{"compound": "gaseous OEt", "system": "name: ethoxyl radical", "method": "ωB97M-V without VV10//ωB97X-D3(BJ)", "remark": "not checked against measurements; a structure keeps a stray imaginary mode", "electronic contribution to the mean static polarizability [Å³]": 4.85}
{"compound": "lone silver (Ag) atom on free-standing pristine monolayer 1H-MoS₂, lattice stretched 4% in both in-plane directions", "method": "r²SCAN+rVV10", "remark": "this method missed its lab check", "adsorption energy at the most stable site, relative to the isolated atom (positive = bound) [eV]": 1.12, "energy at the top of the pass-through barrier, relative to the atom far from the sheet [eV]": 2.32, "formation energy at the most stable site, referenced to bulk Ag [eV]": 2.04, "energy at the through-sheet saddle point with respect to bulk silver [eV]": 5.48}